Simulation summary

Cu/Zn(2 ML)/Cu(111) with the overlayer pseudomorphic, single adatom by r²SCAN+rVV10 (remark: the added element's arrangement is assumed) → distance to the nearest Zn atom (at the easiest hop's saddle) 2.31 Å, height above the clean surface's outermost atom (at the easiest hop's saddle) 1.58 Å, Bader charge (at the easiest hop's saddle) -0.01 e, magnitude of its Hirshfeld spin moment (at the easiest hop's saddle) 0.00 μB